formula  case  method  remark  result
amorphous Si3N4 with 4.3 NH2 and 4.3 NH per nm²  Mo(CO)6 adsorbed on a full inhibitor layer of HCOOH (bound by HCOOH + NH2* → CHO2* + NH3; 4.3 per nm²), 1.16 nm² cell, gas at 10 Pa  transition-state theory on optB88-vdW//r2SCAN+rVV10  not checked against measurements; one patch of a glass that a learned potential made; the slab has a lower form; with estimated vibrations  log10 of the equilibrium fractional coverage of the molecular (non-dissociated) precursor state at 250 °C, ignoring its reactions -6.5
fcc Ir(111) junction with an O areal density of 15.6 × 10¹⁸ m⁻² between the two Ir leads  layers from bottom to top, close-packed rows in parallel, the two leads related by a twin  PBEsol+SOC + Landauer transport  the same calculation in r2SCAN missed its lab check on sharp joins of pure metals; an idealized interface; a lower structure may exist  specific resistance (resistance × area) 0.807 fΩ m²; mean electron reflection probability 59.4 %; conductance per area from the Landauer formula 0.7357 ×10¹⁵ S/m²